Task: estimate the r²SCAN result for HfTi2V6Mn3 (No. 71) (biaxial ε∥ = -2.4%, (001) plane).
Answer: theoretical band gap 0.00 eV

Q: What does GGA-PBEsol give for NaTlS3 (No. 8)?
A: The lattice parameter a is 8.642 Å, the unit-cell parameter b is 7.011 Å, the unit-cell edge length c is 4.284 Å, the theoretical density is 4.352 g/cm3, the average nearest-neighbor distance is 2.429 Å and the ⟨dNN⟩ for S is 2.100 Å.

Q: What does optB88-vdW give for Ag2HgSe4 (No. 88) (remark: without LO-TO splitting)?
A: The highest phonon wavenumber at q = 0 (without LO–TO splitting) is 197 1/cm.

Q: What does HSE give for CsKGe2F6 (Pm)?
A: The lattice parameter a is 5.026 Å, the unit-cell parameter b is 5.948 Å, the unit-cell edge length c is 7.630 Å, the theoretical density is 3.265 g/cm3, the average nearest-neighbor distance is 2.051 Å and the angle β between the conventional lattice vectors a and c is 105.9 deg.